[ωB97M-V/SMD//B3LYP-D4] OH⁻-mediated Ge–O cleavage of Ge(OH)3-OSiH3, a cluster model of oxidized SiGe, in aqueous solution, 1 further explicit water, etchant at 1 mol/L, associative path (remark: this method missed its lab check; with so few waters the separated reactants lie too high, so the etchant seems too reactive): electronic energy of the pre-reaction complex with respect to the separated reactants = -89.8 kJ/mol, ΔEel(separated reactants → TS1, Ge–O formation + 2 H transfers) = -57.0 kJ/mol, electronic energy ΔE of the addition intermediate referenced to the free reactants = -116.8 kJ/mol, electronic energy of the germanium–oxygen bond cleavage transition state (TS2) referenced to the infinitely separated reactants = -84.3 kJ/mol, electronic energy of the exit-channel complex relative to the separated-reactant asymptote = -91.4 kJ/mol
[r2SCAN+rVV10] shorted metal-ferroelectric-metal structure of Pca2_1 ZrO2(001) with W(110) as top and bottom electrodes, 8 cation planes thick, bcc W strained to fit the film, abrupt single-domain model, polarization counted from cubic fluorite, with 1/2 N added for each outermost cation at its top interface, polarized toward the top interface, planes counted from the interface that the polarization points away from (remark: not checked against measurements): local density of states at the Fermi energy in cation plane 7 = 0.0045 per eV per cation, local density of states at the Fermi energy in cation plane 8 = 0.077 per eV per cation
[BEEF-vdW on rev-vdW-DF2 geometries] bare tetragonal SrTiO3(001), SrO-ended, ordered monolayer of the thiol C10H5F17S (R-SH → RS* + H*, R = 1H,1H,2H,2H-perfluorodecyl, H* on a surface anion), 2.2 molecules per nm², 2 per cell (remark: not checked against measurements): ΔE_rxn per molecule (vs uncoated surface + gas, negative if favourable) = -2.19 eV
[hybrid DFT (HSE06)] near-interface V_O plus F for Al2O3 on In-terminated InAs(001), 0.4 Å into the amorphous Al2O3 from interface 1, the upper cation-terminated (001) face of InAs against Al2O3 (remark: one site in one model): total spin magnetization in charge state -1 = 0.00 μ_B, shortest bond length of the F atom, to Al, charge state -1 = 1.701 Å, partial charge of the fluorine atom from intrinsic atomic orbitals, charge state -1 = -0.54 e
[HSE06 ΔSCF] 4H-SiC(0001)/Al2O3 interface structure, O atom (bonded to 1 C at 1.49 Å and 2 Al at 1.75 to 2.17 Å; 2.1 Å from the defect's centre; 0.6 Å into the amorphous Al2O3 from the interface at the C face (000-1) of 4H-SiC) at an O vacancy (charge +2; 1.8 Å into the amorphous Al2O3 from the interface at the C face (000-1) of 4H-SiC) in a stack (remark: atoms' shifts narrowly missed their lab check; one small model of the interface; includes a wider rearrangement of the stack; atoms move off their sites): change in the same atom's O 1s binding energy on introducing the defect = 1.42 eV
[r2SCAN with a full core hole] amorphous gallium-zinc oxide (2:1 Ga:Zn), O atom (neighbours Ga at 1.90 Å (which has 5 O), Zn at 1.99 Å (4 O), Zn at 2.01 Å (4 O), Zn at 2.03 Å (4 O)), defect-free, quenched sample 6, 1 eV broadening, energy scale calibrated to ZnO's measured peak (remark: such values missed their lab check; a learned potential made the glass): O K-edge absorption onset at a cross section of 0.25 Mb = 532.53 eV, normalized first moment of the O K-edge XAS spectrum over 528–548 eV = 538.93 eV, O K-edge XANES peak energy (peak 1 of 3) = 534.5 eV, O K-edge absorption peak energy (2nd of 3 peaks) = 537.9 eV, energy of the 3rd of 3 absorption maxima at the oxygen K edge = 542.1 eV
[r2SCAN+rVV10] bare β-Ga2O3 (010) surface, Cl atom (bonded to Hf; Cl-Hf 2.36 Å) of intact adsorbed HfCl4, coverage 0.73 per nm² (remark: the surface is metastable, as it has a lower form; at best metastable, as a reacted form is lower; a bond of the surface opens): height along the surface normal, measured from the adsorbate-free slab's topmost heavy atom = 4.0 Å
[HSE06 on r2SCAN geometries] amorphous indium-zinc oxide (2:1 In:Zn), O atom (bonded to 3 In; 2.96 Å from the defect) at an O vacancy holding one H (charge +1; as H on metal; the missing O was bonded to 3 In; nearest metals In at 1.7 Å, In at 2.0 Å, In at 3.3 Å, Zn at 3.5 Å and In at 3.6 Å) (remark: such values missed their lab check; a learned potential made the glass; includes a lasting rearrangement of the glass): ¹⁷O NMR quadrupolar coupling parameter C_Q = 4.76 MHz
[hybrid DFT (HSE06)] polar orthorhombic hafnium(IV) oxide [Pca21], Zr_Hf-C_O, charge -1, spin 1/2, on the O site with 4 Hf at a mean 2.18 Å, about C1 symmetry, nucleus: Hf with 6 O at 2.08 to 2.31 Å and 1 C at 2.22 Å, 2.22 Å from the atom with the most spin (remark: this charge is never the stable one; the electron may be partly the host's own; the isotropic part lacks core polarization): isotropic component of the ¹⁷⁷Hf hyperfine tensor = 81.8 MHz, ¹⁷⁷Hf anisotropic hyperfine parameter b (A∥ = a + 2b) = 11.7 MHz
[optB86b-vdW on r2SCAN geometries] columbium carbide [Fm-3m], lanthanum diffusion via vacancies, on Nb's site, paired with a vacancy of Nb (remark: the same calculation in r2SCAN missed its lab check; may not be converged with the cell's size; an upper bound): Ea for diffusion at constant cv = 3.79 eV
[RPBE//rev-vdW-DF2] CH3CH(CH3)OH* → CH3CH(CH3)O* + H* on Pt(111): transition-state energy referenced to the vapor-phase reactant = 1.13 eV
[HSE06 on r2SCAN geometries] amorphous indium-gallium oxide (1:5 In:Ga), O atom (bonded to 3 Ga; 3.28 Å from the defect) at interstitial H (charge -1; as H on metal; nearest metals Ga at 1.5 Å, Ga at 2.7 Å, Ga at 2.8 Å, Ga at 2.9 Å and Ga at 3.1 Å) (remark: such values missed their lab check; a learned potential made the glass; usually not the lowest form at this charge; the sign means little, as η is near 1): ¹⁷O NMR quadrupolar coupling parameter C_Q = -5.29 MHz
[HSE06 (partly with r2SCAN force constants) + T-matrix and Boltzmann transport] wurtzite ZnO [P63mc], interstitial N, charge +1, 2 unpaired electrons, no free-carrier scattering, 1e20 defects/cm³ (remark: the same calculation in r2SCAN missed its lab check on dopants that give free carriers; the defect's scattering is probably a little low; leaves out scattering by the defect's spin or reorientation; from a small supercell, whose images affect the defect strongly; the longest shear waves are probably too slow): average phonon-defect relaxation rate 1/τ at 0.5 THz, force-constant change only = 0.017 ns⁻¹, average phonon-defect relaxation rate 1/τ at 1 THz, force-constant change only = 0.23 ns⁻¹
[RPBE ΔSCF on r2SCAN+rVV10 geometries] clean C54-TiSi2(001), C atom (bonded to 3 H and N; one of 6 alike) of intact adsorbed ZrCp(NMe2)3, coverage 0.64 per nm² (remark: its lab check passed, but had no case like this; the thin slab distorts; the surface is metastable, as it has a lower form; at best metastable, as a reacted form is lower): EB(C 1s) (EF = 0, calibrated to one experimental line) = 285.85 eV
[HISS] arsenic vacancy near the interface between Al2O3 and Ga-terminated GaAs(001), 1.7 Å into the GaAs from interface 1, the upper cation-terminated (001) face of GaAs against Al2O3 (remark: one site in one model; a metastable level in HSE06; the defect moves or rebonds away from this site; the same calculation in HSE06 missed its lab check): -2/-3 CTL relative to the GaAs VBM = 0.67 eV
[RPBE//rev-vdW-DF2] bond cleavage in N2O* to yield N2* and O* on Ir(111) with an acetylacetonate adlayer of 3.1 ligands nm⁻², 1.61 nm² cell, acac: acetylacetonate (remark: the layer rearranges into a lower form than its reference; the layer has a lower arrangement that the search missed; the search may have missed a lower arrangement of the layer): reverse reaction barrier with respect to separately adsorbed products = 1.63 eV